Relaxed structures from a DFT study of hexafluoroacetylacetone (enol) adsorbed on GaN(0001), with NH2 on three in four of the top Ga atoms and NH3 on the rest

They can include metastable forms and reference structures, such as a clean host or a free molecule. Learned potentials proposed many of the starting structures, and made any amorphous part.

A slab (C5F6Ga48H38N60O2), relaxed in r2SCAN+rVV10 with the first 57 atoms held:
159
Lattice="11.0056 0 0 -5.5028 9.5311 0 0 0 33" pbc="T T F"
H 1.828 0.011 5
H -0.904 1.588 5
H 1.828 3.165 5
H 7.331 3.188 5
H 4.598 4.766 5
H 7.33 6.342 5
H 1.827 6.365 5
H -0.904 7.942 5
H 1.828 9.52 5
N 7.339 0.003 6.02
N 4.586 1.588 5.954
N 10.085 1.588 6.02
N 1.836 3.18 6.02
N 7.339 3.174 6.02
N -0.917 4.766 5.954
N 4.582 4.766 6.02
N -3.667 6.357 6.02
N 1.836 6.351 6.02
N -0.921 7.942 6.02
N 4.586 7.943 5.954
N -3.667 9.528 6.02
Ga 3.708 0.068 6.603
Ga 0.917 1.588 6.64
Ga 6.341 1.589 6.604
Ga 3.708 3.109 6.603
Ga -1.795 3.245 6.604
Ga 0.839 4.766 6.603
Ga 6.42 4.766 6.64
Ga -1.795 6.286 6.603
Ga 3.708 6.422 6.603
Ga 0.917 7.943 6.64
Ga 6.342 7.943 6.603
Ga 3.708 9.463 6.604
N 3.668 0 8.56
N 9.171 0 8.56
N 0.917 1.589 8.56
N 6.42 1.589 8.56
N -1.834 3.177 8.56
N 3.668 3.177 8.56
N 0.917 4.766 8.56
N 6.42 4.766 8.56
N -1.834 6.354 8.56
N 3.668 6.354 8.56
N -4.586 7.943 8.56
N 0.917 7.943 8.56
Ga 1.834 0 9.198
Ga 7.337 0 9.198
Ga -0.917 1.589 9.198
Ga 4.586 1.589 9.198
Ga 1.834 3.177 9.198
Ga 7.337 3.177 9.198
Ga -0.917 4.766 9.198
Ga 4.586 4.766 9.198
Ga -3.668 6.354 9.198
Ga 1.834 6.354 9.198
Ga -0.917 7.943 9.198
Ga 4.586 7.943 9.198
N 1.835 0.003 11.144
N -0.912 1.586 11.137
N 4.586 1.587 11.145
N 1.829 3.172 11.136
N 7.338 3.183 11.138
N -0.919 4.766 11.146
N 4.592 4.765 11.136
N 1.832 6.36 11.137
N 7.334 6.354 11.144
N -0.916 7.94 11.145
N 4.587 7.944 11.146
N 1.829 9.529 11.137
Ga 9.165 0.005 11.781
Ga 0.916 1.587 11.805
Ga 6.426 1.594 11.781
Ga 3.664 3.182 11.776
Ga 9.172 3.169 11.783
Ga 0.922 4.767 11.778
Ga 6.421 4.767 11.803
Ga 3.667 6.348 11.776
Ga -1.84 6.355 11.793
Ga -4.581 7.947 11.791
Ga 0.916 7.944 11.802
Ga -1.834 9.526 11.791
N 9.156 0.005 13.723
N 0.917 1.585 13.743
N 6.429 1.602 13.722
N 3.661 3.185 13.712
N 9.176 3.161 13.725
N 0.927 4.769 13.717
N 6.421 4.769 13.741
N -1.845 6.349 13.748
N 3.666 6.345 13.714
N 0.916 7.946 13.742
N -4.584 7.954 13.744
N -1.826 9.524 13.744
Ga 4.588 1.603 14.286
Ga -0.908 4.754 14.293
Ga 4.572 7.941 14.282
Ga 1.844 0.013 14.407
Ga 7.321 0.008 14.392
Ga 10.093 1.575 14.402
Ga 1.832 3.179 14.393
Ga 7.345 3.191 14.396
Ga 4.586 4.761 14.392
Ga 1.84 6.357 14.387
Ga 7.319 6.356 14.408
Ga -0.91 7.928 14.403
N 7.207 0.062 16.315
N 1.982 0.158 16.308
N 10.104 1.402 16.316
N 4.637 1.699 16.273
N 1.721 3.184 16.301
N 7.48 3.283 16.305
N -0.861 4.648 16.284
N 4.619 4.656 16.301
N 1.88 6.421 16.306
N 7.114 6.404 16.309
N -0.847 7.737 16.306
N 4.474 7.929 16.276
H 4.683 2.705 16.534
H -0.019 4.096 16.546
H 3.585 7.469 16.544
H 5.473 1.196 16.601
H 1.836 2.206 16.579
H -1.733 4.18 16.587
H 5.398 5.246 16.599
H 0.965 6.812 16.555
H 5.263 7.387 16.638
H 1.674 8.631 16.642
H 4.505 8.914 16.589
H 8.094 0.405 16.677
H 3.785 1.288 16.661
H -0.064 1.848 16.682
H 9.354 1.956 16.72
H 7.412 2.348 16.696
H 2.526 3.639 16.72
H 6.66 3.75 16.682
H 3.808 5.116 16.704
H 1.833 5.475 16.674
H -0.784 5.587 16.68
H -3.645 7.299 16.715
H -1.745 7.462 16.687
H -2.845 9.056 16.718
H 1.118 0.081 16.833
H 7.593 5.676 16.828
H -0.53 8.548 16.826
F 6.018 2.106 18.951
F 2.433 4.838 18.968
F 8.121 1.58 19.075
F 3.979 6.354 19.132
H -0.055 7.454 19.171
O -0.168 9.053 19.184
O 0.518 6.623 19.252
C 1.029 9.341 19.318
C 1.741 7.066 19.362
C 2.082 8.388 19.396
C 6.893 1.291 19.535
H 3.112 8.692 19.492
C 2.774 5.973 19.576
F 6.885 1.549 20.855
F 2.885 5.715 20.891

A slab (C5F6Ga48H38N60O2), relaxed in r2SCAN+rVV10 with the first 57 atoms held:
159
Lattice="11.0056 0 0 -5.5028 9.5311 0 0 0 33" pbc="T T F"
H 1.828 0.011 5
H -0.904 1.588 5
H 1.828 3.165 5
H 7.331 3.188 5
H 4.598 4.766 5
H 7.33 6.342 5
H 1.827 6.365 5
H -0.904 7.942 5
H 1.828 9.52 5
N 7.339 0.003 6.02
N 4.586 1.588 5.954
N 10.085 1.588 6.02
N 1.836 3.18 6.02
N 7.339 3.174 6.02
N -0.917 4.766 5.954
N 4.582 4.766 6.02
N -3.667 6.357 6.02
N 1.836 6.351 6.02
N -0.921 7.942 6.02
N 4.586 7.943 5.954
N -3.667 9.528 6.02
Ga 3.708 0.068 6.603
Ga 0.917 1.588 6.64
Ga 6.341 1.589 6.604
Ga 3.708 3.109 6.603
Ga -1.795 3.245 6.604
Ga 0.839 4.766 6.603
Ga 6.42 4.766 6.64
Ga -1.795 6.286 6.603
Ga 3.708 6.422 6.603
Ga 0.917 7.943 6.64
Ga 6.342 7.943 6.603
Ga 3.708 9.463 6.604
N 3.668 0 8.56
N 9.171 0 8.56
N 0.917 1.589 8.56
N 6.42 1.589 8.56
N -1.834 3.177 8.56
N 3.668 3.177 8.56
N 0.917 4.766 8.56
N 6.42 4.766 8.56
N -1.834 6.354 8.56
N 3.668 6.354 8.56
N -4.586 7.943 8.56
N 0.917 7.943 8.56
Ga 1.834 0 9.198
Ga 7.337 0 9.198
Ga -0.917 1.589 9.198
Ga 4.586 1.589 9.198
Ga 1.834 3.177 9.198
Ga 7.337 3.177 9.198
Ga -0.917 4.766 9.198
Ga 4.586 4.766 9.198
Ga -3.668 6.354 9.198
Ga 1.834 6.354 9.198
Ga -0.917 7.943 9.198
Ga 4.586 7.943 9.198
N 1.836 0.002 11.144
N -0.912 1.585 11.138
N 4.586 1.586 11.146
N 1.83 3.172 11.136
N 7.338 3.183 11.137
N -0.919 4.767 11.146
N 4.592 4.765 11.137
N 1.833 6.361 11.136
N 7.334 6.354 11.145
N -0.915 7.94 11.144
N 4.588 7.944 11.146
N 1.829 9.528 11.137
Ga 9.164 0.003 11.783
Ga 0.918 1.587 11.803
Ga 6.428 1.592 11.781
Ga 3.665 3.182 11.776
Ga 9.173 3.169 11.781
Ga 0.924 4.767 11.776
Ga 6.422 4.766 11.802
Ga 3.667 6.349 11.778
Ga -1.839 6.356 11.791
Ga -4.582 7.947 11.793
Ga 0.916 7.944 11.805
Ga -1.833 9.525 11.791
N 9.155 0.003 13.724
N 0.92 1.585 13.741
N 6.433 1.599 13.723
N 3.662 3.184 13.714
N 9.178 3.162 13.722
N 0.928 4.767 13.713
N 6.423 4.765 13.742
N 3.667 6.344 13.717
N -1.844 6.351 13.744
N 0.915 7.944 13.744
N -4.584 7.954 13.748
N -1.825 9.524 13.744
Ga 4.592 1.601 14.282
Ga -0.906 4.756 14.287
Ga 4.571 7.941 14.293
Ga 1.845 0.014 14.407
Ga 7.323 0.002 14.401
Ga -0.909 1.574 14.396
Ga 1.831 3.179 14.392
Ga 7.352 3.186 14.392
Ga 4.586 4.759 14.388
Ga 1.837 6.355 14.393
Ga 7.321 6.355 14.403
Ga -0.911 7.927 14.407
N 7.168 0.079 16.316
N 1.99 0.167 16.309
N 10.109 1.411 16.304
N 4.631 1.691 16.275
N 1.723 3.202 16.301
N 7.457 3.257 16.315
N -0.847 4.665 16.273
N 4.622 4.691 16.307
N 1.898 6.448 16.302
N 7.125 6.396 16.307
N -0.854 7.735 16.308
N 4.456 7.952 16.284
H 4.677 2.691 16.543
H 0.001 4.122 16.534
H 3.557 7.499 16.546
H 5.468 1.171 16.588
H 3.766 1.279 16.638
H 1.845 2.232 16.599
H 6.639 3.765 16.642
H -1.701 4.192 16.601
H 5.418 5.288 16.556
H 0.993 6.837 16.58
H 4.487 8.942 16.587
H 8.024 0.451 16.72
H -0.082 1.888 16.682
H 9.334 1.938 16.696
H 7.309 2.317 16.676
H 2.526 3.675 16.704
H 3.826 5.203 16.676
H 1.889 5.523 16.72
H -0.776 5.608 16.662
H -3.67 7.311 16.689
H 5.231 7.416 16.679
H -1.74 7.465 16.717
H 1.633 8.662 16.682
H -2.862 9.037 16.714
H 1.119 0.116 16.828
H 7.667 5.715 16.827
H -0.489 8.522 16.833
F -1.179 3.257 18.949
F 2.973 4.971 18.969
F 8.327 1.693 19.073
F 3.52 2.875 19.129
O 7.923 5.134 19.185
H 6.48 5.829 19.176
C 7.579 3.951 19.318
O 5.474 5.745 19.256
C 6.228 3.51 19.394
C 5.251 4.463 19.362
H 5.981 2.465 19.487
C 8.686 2.903 19.534
C 3.788 4.109 19.576
F 8.913 2.78 20.854
F 3.51 4.138 20.89

A slab (C5F6Ga48H38N60O2), relaxed in r2SCAN+rVV10 with the first 57 atoms held:
159
Lattice="11.0056 0 0 -5.5028 9.5311 0 0 0 33" pbc="T T F"
H 1.828 0.011 5
H -0.904 1.588 5
H 1.828 3.165 5
H 7.331 3.188 5
H 4.598 4.766 5
H 7.33 6.342 5
H 1.827 6.365 5
H -0.904 7.942 5
H 1.828 9.52 5
N 7.339 0.003 6.02
N 4.586 1.588 5.954
N 10.085 1.588 6.02
N 1.836 3.18 6.02
N 7.339 3.174 6.02
N -0.917 4.766 5.954
N 4.582 4.766 6.02
N -3.667 6.357 6.02
N 1.836 6.351 6.02
N -0.921 7.942 6.02
N 4.586 7.943 5.954
N -3.667 9.528 6.02
Ga 3.708 0.068 6.603
Ga 0.917 1.588 6.64
Ga 6.341 1.589 6.604
Ga 3.708 3.109 6.603
Ga -1.795 3.245 6.604
Ga 0.839 4.766 6.603
Ga 6.42 4.766 6.64
Ga -1.795 6.286 6.603
Ga 3.708 6.422 6.603
Ga 0.917 7.943 6.64
Ga 6.342 7.943 6.603
Ga 3.708 9.463 6.604
N 3.668 0 8.56
N 9.171 0 8.56
N 0.917 1.589 8.56
N 6.42 1.589 8.56
N -1.834 3.177 8.56
N 3.668 3.177 8.56
N 0.917 4.766 8.56
N 6.42 4.766 8.56
N -1.834 6.354 8.56
N 3.668 6.354 8.56
N -4.586 7.943 8.56
N 0.917 7.943 8.56
Ga 1.834 0 9.198
Ga 7.337 0 9.198
Ga -0.917 1.589 9.198
Ga 4.586 1.589 9.198
Ga 1.834 3.177 9.198
Ga 7.337 3.177 9.198
Ga -0.917 4.766 9.198
Ga 4.586 4.766 9.198
Ga -3.668 6.354 9.198
Ga 1.834 6.354 9.198
Ga -0.917 7.943 9.198
Ga 4.586 7.943 9.198
N 1.836 0.003 11.143
N -0.913 1.586 11.137
N 4.586 1.586 11.146
N 1.83 3.172 11.137
N 7.337 3.183 11.137
N -0.919 4.766 11.146
N 4.591 4.765 11.136
N 1.832 6.361 11.136
N 7.333 6.354 11.145
N -0.915 7.94 11.144
N 4.586 7.944 11.146
N 1.829 9.528 11.137
Ga 9.164 0.005 11.782
Ga 0.916 1.587 11.803
Ga 6.427 1.592 11.782
Ga 3.664 3.181 11.777
Ga 9.172 3.17 11.782
Ga 0.923 4.768 11.777
Ga 6.42 4.764 11.801
Ga 3.666 6.349 11.778
Ga -1.839 6.356 11.791
Ga -4.582 7.948 11.79
Ga 0.916 7.944 11.805
Ga -1.833 9.525 11.792
N 9.155 0.006 13.722
N 0.916 1.584 13.741
N 6.433 1.599 13.723
N 3.662 3.183 13.715
N 9.175 3.163 13.724
N 0.926 4.769 13.714
N 6.418 4.763 13.741
N 3.665 6.345 13.717
N -1.846 6.35 13.745
N 0.915 7.943 13.744
N -4.586 7.956 13.742
N -1.826 9.524 13.745
Ga 4.592 1.6 14.286
Ga -0.909 4.755 14.289
Ga 4.571 7.943 14.285
Ga 1.844 0.014 14.408
Ga 7.323 0.002 14.4
Ga 10.093 1.576 14.399
Ga 1.828 3.177 14.388
Ga 7.348 3.186 14.398
Ga 4.582 4.759 14.39
Ga 1.836 6.355 14.395
Ga 7.316 6.354 14.391
Ga -0.911 7.927 14.408
N 7.18 0.079 16.312
N 1.984 0.167 16.307
N 10.099 1.421 16.313
N 4.65 1.692 16.273
N 1.721 3.202 16.295
N 7.471 3.292 16.313
N -0.848 4.666 16.281
N 4.606 4.707 16.314
N 1.907 6.437 16.309
N 7.127 6.419 16.298
N -0.838 7.74 16.308
N 4.466 7.96 16.279
H 4.699 2.688 16.547
H 0 4.119 16.537
H 3.574 7.497 16.543
H 5.489 1.178 16.592
H 1.846 2.231 16.591
H -1.711 4.199 16.602
H 5.405 5.298 16.565
H 1.009 6.841 16.589
H -3.634 7.347 16.625
H 4.486 8.95 16.581
H 8.031 0.471 16.705
H 3.794 1.286 16.656
H -0.072 1.871 16.68
H 9.343 1.98 16.701
H 7.338 2.373 16.726
H 2.529 3.672 16.691
H 6.672 3.817 16.657
H 3.809 5.233 16.665
H 1.873 5.505 16.713
H -0.77 5.614 16.659
H 5.253 7.435 16.664
H -1.722 7.498 16.735
H 1.661 8.666 16.687
H -2.839 9.074 16.725
H 1.126 0.101 16.842
H -3.298 5.753 16.796
H -0.452 8.526 16.82
F 3.393 2.521 18.936
F -2.76 7.64 18.958
F 2.772 4.599 19.052
O 5.961 3.259 19.172
H 7.286 4.168 19.157
F 6.161 8.2 19.189
C 5.102 4.135 19.317
O 7.702 5.087 19.251
C 5.386 5.53 19.426
C 6.693 5.909 19.393
C 3.642 3.69 19.521
H 4.598 6.259 19.535
C -3.894 7.353 19.609
F 3.413 3.555 20.839
F -3.683 7.582 20.912

A slab (C5F6Ga48H38N60O2), relaxed in r2SCAN+rVV10 with the first 57 atoms held:
159
Lattice="11.0056 0 0 -5.5028 9.5311 0 0 0 33" pbc="T T F"
H 1.828 0.011 5
H -0.904 1.588 5
H 1.828 3.165 5
H 7.331 3.188 5
H 4.598 4.766 5
H 7.33 6.342 5
H 1.827 6.365 5
H -0.904 7.942 5
H 1.828 9.52 5
N 7.339 0.003 6.02
N 4.586 1.588 5.954
N 10.085 1.588 6.02
N 1.836 3.18 6.02
N 7.339 3.174 6.02
N -0.917 4.766 5.954
N 4.582 4.766 6.02
N -3.667 6.357 6.02
N 1.836 6.351 6.02
N -0.921 7.942 6.02
N 4.586 7.943 5.954
N -3.667 9.528 6.02
Ga 3.708 0.068 6.603
Ga 0.917 1.588 6.64
Ga 6.341 1.589 6.604
Ga 3.708 3.109 6.603
Ga -1.795 3.245 6.604
Ga 0.839 4.766 6.603
Ga 6.42 4.766 6.64
Ga -1.795 6.286 6.603
Ga 3.708 6.422 6.603
Ga 0.917 7.943 6.64
Ga 6.342 7.943 6.603
Ga 3.708 9.463 6.604
N 3.668 0 8.56
N 9.171 0 8.56
N 0.917 1.589 8.56
N 6.42 1.589 8.56
N -1.834 3.177 8.56
N 3.668 3.177 8.56
N 0.917 4.766 8.56
N 6.42 4.766 8.56
N -1.834 6.354 8.56
N 3.668 6.354 8.56
N -4.586 7.943 8.56
N 0.917 7.943 8.56
Ga 1.834 0 9.198
Ga 7.337 0 9.198
Ga -0.917 1.589 9.198
Ga 4.586 1.589 9.198
Ga 1.834 3.177 9.198
Ga 7.337 3.177 9.198
Ga -0.917 4.766 9.198
Ga 4.586 4.766 9.198
Ga -3.668 6.354 9.198
Ga 1.834 6.354 9.198
Ga -0.917 7.943 9.198
Ga 4.586 7.943 9.198
N 1.835 0.003 11.143
N -0.912 1.587 11.137
N 4.586 1.587 11.145
N 1.83 3.173 11.137
N 7.338 3.184 11.137
N -0.919 4.767 11.146
N 4.592 4.766 11.136
N 1.832 6.36 11.137
N 7.334 6.354 11.144
N -0.915 7.939 11.144
N 4.587 7.944 11.147
N 1.829 9.528 11.137
Ga 9.164 0.005 11.781
Ga 0.916 1.588 11.803
Ga 6.427 1.593 11.78
Ga 3.665 3.182 11.775
Ga 9.172 3.17 11.783
Ga 0.922 4.767 11.779
Ga 6.422 4.766 11.803
Ga 3.666 6.349 11.777
Ga -1.839 6.355 11.793
Ga -4.581 7.947 11.791
Ga 0.916 7.944 11.803
Ga -1.834 9.526 11.79
N 9.156 0.007 13.722
N 0.917 1.586 13.742
N 6.431 1.601 13.72
N 3.663 3.185 13.712
N 9.177 3.163 13.724
N 0.927 4.769 13.718
N 6.423 4.767 13.742
N -1.845 6.349 13.748
N 3.665 6.346 13.716
N 0.915 7.945 13.742
N -4.584 7.954 13.745
N -1.827 9.524 13.741
Ga 4.591 1.601 14.282
Ga -0.908 4.755 14.295
Ga 4.571 7.943 14.283
Ga 1.844 0.015 14.405
Ga 7.323 0.005 14.396
Ga 10.094 1.577 14.4
Ga 1.831 3.178 14.39
Ga 7.346 3.187 14.397
Ga 4.587 4.76 14.388
Ga 1.837 6.359 14.393
Ga 7.319 6.356 14.407
Ga -0.912 7.929 14.404
N 7.17 0.076 16.306
N 1.987 0.163 16.307
N 10.11 1.412 16.314
N 4.641 1.685 16.27
N 1.759 3.202 16.304
N 7.478 3.281 16.307
N -0.857 4.655 16.287
N 4.595 4.694 16.308
N 1.889 6.401 16.314
N 7.11 6.408 16.31
N -0.853 7.73 16.3
N 4.469 7.95 16.276
H 4.687 2.681 16.545
H 5.483 1.173 16.584
H 3.785 1.273 16.65
H 1.857 2.224 16.588
H -0.015 4.115 16.558
H -1.724 4.183 16.595
H 3.798 5.23 16.646
H 5.394 5.273 16.584
H 0.991 6.812 16.585
H 5.26 7.414 16.644
H 3.583 7.492 16.551
H 4.495 8.938 16.585
H 8.025 0.436 16.72
H -0.063 1.864 16.682
H 9.351 1.96 16.712
H 7.36 2.357 16.713
H 2.61 3.63 16.661
H 6.684 3.797 16.675
H 1.811 5.446 16.658
H -0.786 5.598 16.676
H -3.652 7.309 16.703
H -1.738 7.454 16.707
H 1.607 8.665 16.679
H -2.846 9.048 16.706
H 1.122 0.089 16.831
H 7.602 5.694 16.837
H -0.488 8.508 16.838
F 5.662 2.77 18.904
F 0.681 7.774 19.036
F 2.782 8.321 19.024
O 3.117 3.384 19.237
H 2.209 3.83 19.167
F 6.283 4.827 19.211
O 1.343 5.185 19.221
C 2.253 6.013 19.348
C 3.973 4.361 19.369
C 3.637 5.682 19.42
H 4.395 6.442 19.523
C 5.402 3.89 19.581
C 1.87 7.489 19.558
F 5.598 3.634 20.885
F 1.819 7.743 20.878

A slab (C5F6Ga48H38N60O2), relaxed in r2SCAN+rVV10 with the first 57 atoms held:
159
Lattice="11.0056 0 0 -5.5028 9.5311 0 0 0 33" pbc="T T F"
H 1.828 0.011 5
H -0.904 1.588 5
H 1.828 3.165 5
H 7.331 3.188 5
H 4.598 4.766 5
H 7.33 6.342 5
H 1.827 6.365 5
H -0.904 7.942 5
H 1.828 9.52 5
N 7.339 0.003 6.02
N 4.586 1.588 5.954
N 10.085 1.588 6.02
N 1.836 3.18 6.02
N 7.339 3.174 6.02
N -0.917 4.766 5.954
N 4.582 4.766 6.02
N -3.667 6.357 6.02
N 1.836 6.351 6.02
N -0.921 7.942 6.02
N 4.586 7.943 5.954
N -3.667 9.528 6.02
Ga 3.708 0.068 6.603
Ga 0.917 1.588 6.64
Ga 6.341 1.589 6.604
Ga 3.708 3.109 6.603
Ga -1.795 3.245 6.604
Ga 0.839 4.766 6.603
Ga 6.42 4.766 6.64
Ga -1.795 6.286 6.603
Ga 3.708 6.422 6.603
Ga 0.917 7.943 6.64
Ga 6.342 7.943 6.603
Ga 3.708 9.463 6.604
N 3.668 0 8.56
N 9.171 0 8.56
N 0.917 1.589 8.56
N 6.42 1.589 8.56
N -1.834 3.177 8.56
N 3.668 3.177 8.56
N 0.917 4.766 8.56
N 6.42 4.766 8.56
N -1.834 6.354 8.56
N 3.668 6.354 8.56
N -4.586 7.943 8.56
N 0.917 7.943 8.56
Ga 1.834 0 9.198
Ga 7.337 0 9.198
Ga -0.917 1.589 9.198
Ga 4.586 1.589 9.198
Ga 1.834 3.177 9.198
Ga 7.337 3.177 9.198
Ga -0.917 4.766 9.198
Ga 4.586 4.766 9.198
Ga -3.668 6.354 9.198
Ga 1.834 6.354 9.198
Ga -0.917 7.943 9.198
Ga 4.586 7.943 9.198
N 1.836 0 11.142
N -0.915 1.589 11.133
N 4.59 1.584 11.142
N 1.835 3.176 11.143
N 7.337 3.182 11.139
N -0.92 4.768 11.148
N 4.592 4.767 11.137
N -3.669 6.353 11.141
N 1.828 6.358 11.14
N -0.914 7.94 11.145
N 4.584 7.942 11.143
N 1.83 9.525 11.139
Ga 9.167 0.004 11.781
Ga 0.912 1.584 11.785
Ga 6.429 1.59 11.785
Ga 3.679 3.177 11.773
Ga 9.171 3.172 11.787
Ga 0.916 4.77 11.78
Ga 6.423 4.768 11.803
Ga 3.663 6.35 11.78
Ga -1.839 6.358 11.8
Ga -4.585 7.941 11.784
Ga 0.916 7.943 11.812
Ga -1.83 9.527 11.79
N 9.169 0.011 13.717
N 0.916 1.586 13.722
N 6.433 1.592 13.722
N 3.681 3.175 13.717
N 9.175 3.167 13.727
N 0.919 4.764 13.737
N 6.422 4.772 13.739
N 3.656 6.348 13.718
N -1.843 6.353 13.75
N 6.413 7.946 13.73
N -1.828 9.528 13.741
N 0.916 7.939 13.752
Ga 4.601 1.584 14.321
Ga 1.839 3.175 14.297
Ga -0.917 4.755 14.325
Ga 4.569 7.944 14.294
Ga -0.91 1.588 14.401
Ga 7.339 3.187 14.391
Ga 4.59 4.774 14.389
Ga 1.836 6.357 14.42
Ga 7.32 6.359 14.416
Ga -0.913 7.933 14.418
Ga -3.667 9.529 14.371
Ga 1.836 9.529 14.398
N 2.096 3.014 16.241
N 7.246 0.08 16.304
N 1.94 0.181 16.261
N 10.116 1.461 16.305
N 4.827 1.655 16.305
N 7.476 3.353 16.285
N 4.622 4.678 16.295
N -1.046 4.804 16.304
N 1.891 6.433 16.324
N 7.092 6.468 16.305
N -0.846 7.793 16.314
N 4.46 7.944 16.283
H 2.118 1.974 16.398
H 5.713 1.135 16.509
H 3.018 3.362 16.509
H -1.978 4.374 16.512
H 3.573 7.473 16.547
H 4.944 2.649 16.559
H 5.415 5.253 16.589
H -1.016 5.795 16.578
H 0.986 6.796 16.632
H 4.46 8.92 16.612
H 8.097 0.502 16.671
H 0.027 1.601 16.712
H 6.646 3.782 16.68
H 3.832 5.15 16.725
H -3.651 7.37 16.684
H 5.256 7.415 16.656
H 1.741 8.675 16.701
H -2.752 9.249 16.654
H 9.524 2.144 16.765
H 7.548 2.464 16.769
H 1.958 5.536 16.793
H -1.73 7.662 16.788
H -0.349 8.524 16.808
H -4.361 9.448 16.825
H 4.097 1.31 16.931
H -0.372 4.328 16.911
H 7.538 5.758 16.873
H 1.471 3.359 16.994
O 0.612 3.761 18.411
O 3.037 1.96 18.612
F 8.945 3.223 18.925
F -1.785 9.028 19.096
C 2.187 1.332 19.243
F -3.89 8.528 19.154
C 0.263 2.907 19.265
C -2.959 9.4 19.629
C 0.9 1.737 19.668
C -1.108 3.212 19.897
H 0.369 1.084 20.347
F -1.111 4.428 20.456
F 9.499 2.332 20.823
F -2.89 9.219 20.952

A slab (C5F6Ga48H38N60O2), relaxed in r2SCAN+rVV10 with the first 57 atoms held:
159
Lattice="11.0056 0 0 -5.5028 9.5311 0 0 0 33" pbc="T T F"
H 1.828 0.011 5
H -0.904 1.588 5
H 1.828 3.165 5
H 7.331 3.188 5
H 4.598 4.766 5
H 7.33 6.342 5
H 1.827 6.365 5
H -0.904 7.942 5
H 1.828 9.52 5
N 7.339 0.003 6.02
N 4.586 1.588 5.954
N 10.085 1.588 6.02
N 1.836 3.18 6.02
N 7.339 3.174 6.02
N -0.917 4.766 5.954
N 4.582 4.766 6.02
N -3.667 6.357 6.02
N 1.836 6.351 6.02
N -0.921 7.942 6.02
N 4.586 7.943 5.954
N -3.667 9.528 6.02
Ga 3.708 0.068 6.603
Ga 0.917 1.588 6.64
Ga 6.341 1.589 6.604
Ga 3.708 3.109 6.603
Ga -1.795 3.245 6.604
Ga 0.839 4.766 6.603
Ga 6.42 4.766 6.64
Ga -1.795 6.286 6.603
Ga 3.708 6.422 6.603
Ga 0.917 7.943 6.64
Ga 6.342 7.943 6.603
Ga 3.708 9.463 6.604
N 3.668 0 8.56
N 9.171 0 8.56
N 0.917 1.589 8.56
N 6.42 1.589 8.56
N -1.834 3.177 8.56
N 3.668 3.177 8.56
N 0.917 4.766 8.56
N 6.42 4.766 8.56
N -1.834 6.354 8.56
N 3.668 6.354 8.56
N -4.586 7.943 8.56
N 0.917 7.943 8.56
Ga 1.834 0 9.198
Ga 7.337 0 9.198
Ga -0.917 1.589 9.198
Ga 4.586 1.589 9.198
Ga 1.834 3.177 9.198
Ga 7.337 3.177 9.198
Ga -0.917 4.766 9.198
Ga 4.586 4.766 9.198
Ga -3.668 6.354 9.198
Ga 1.834 6.354 9.198
Ga -0.917 7.943 9.198
Ga 4.586 7.943 9.198
N 1.835 0.002 11.141
N -0.917 1.59 11.133
N 4.589 1.586 11.142
N 1.833 3.177 11.143
N 7.336 3.184 11.139
N -0.921 4.77 11.148
N 4.591 4.769 11.137
N 1.827 6.36 11.14
N 7.335 6.355 11.141
N -0.915 7.942 11.145
N 4.583 7.944 11.143
N 1.829 9.527 11.139
Ga 9.165 0.006 11.782
Ga 0.911 1.586 11.784
Ga 6.428 1.591 11.785
Ga 3.677 3.179 11.773
Ga 9.169 3.174 11.786
Ga 0.915 4.772 11.779
Ga 6.422 4.77 11.803
Ga -1.841 6.361 11.799
Ga 3.661 6.351 11.781
Ga 0.915 7.945 11.812
Ga 6.419 7.943 11.784
Ga -1.832 9.529 11.79
N 3.672 0.001 13.741
N 9.167 0.015 13.719
N 0.912 1.589 13.721
N 6.43 1.595 13.723
N 3.679 3.178 13.717
N 9.172 3.171 13.727
N 0.917 4.768 13.736
N 6.42 4.775 13.739
N -1.846 6.358 13.748
N 3.653 6.351 13.719
N 6.41 7.949 13.73
N 0.913 7.943 13.752
Ga 4.598 1.587 14.321
Ga 1.836 3.179 14.295
Ga -0.92 4.759 14.322
Ga 4.566 7.947 14.295
Ga 1.832 0.001 14.37
Ga 7.336 0.002 14.399
Ga -0.913 1.593 14.402
Ga 7.337 3.19 14.392
Ga 4.588 4.777 14.39
Ga 1.833 6.36 14.42
Ga 7.317 6.362 14.416
Ga -0.916 7.937 14.417
N 2.087 3.02 16.238
N 7.241 0.084 16.305
N 1.926 0.186 16.26
N 10.107 1.473 16.307
N 4.818 1.658 16.308
N 7.472 3.356 16.285
N 4.619 4.679 16.296
N -1.05 4.822 16.298
N 1.887 6.441 16.324
N 7.088 6.472 16.305
N -0.852 7.803 16.313
N 4.454 7.947 16.284
H 2.098 1.981 16.401
H 5.703 1.138 16.512
H 3.012 3.36 16.507
H -1.976 4.385 16.512
H 3.566 7.474 16.546
H 4.935 2.652 16.562
H 5.409 5.256 16.591
H -1.03 5.815 16.564
H 0.982 6.803 16.632
H 4.451 8.922 16.616
H 8.091 0.509 16.669
H 0.017 1.605 16.72
H 6.642 3.788 16.678
H 3.827 5.146 16.727
H -3.656 7.374 16.684
H 5.25 7.419 16.659
H 1.741 8.679 16.701
H -2.767 9.261 16.662
H 9.517 2.161 16.762
H 7.54 2.468 16.77
H 1.957 5.548 16.8
H -1.736 7.682 16.789
H -0.346 8.532 16.804
H -4.377 9.448 16.817
H 4.086 1.311 16.93
H -0.367 4.364 16.909
H 7.535 5.762 16.873
H 1.466 3.384 16.985
O 0.642 3.86 18.399
O 3.003 1.969 18.616
F 8.952 3.385 18.908
F -1.935 9.002 19.082
C 2.124 1.377 19.241
F -4.061 8.601 19.156
C 0.261 3.024 19.258
C -3.087 9.429 19.624
C 0.854 1.834 19.665
C -1.103 3.377 19.882
H 0.298 1.202 20.343
F -1.079 4.606 20.409
F 9.483 2.53 20.828
F -3.016 9.245 20.945
